First-principles data

[rigid-ion Morse (force field)] K2NiF4-type Sr2ZrO4, at a pressure of 4 GPa: bulk modulus B = 142 GPa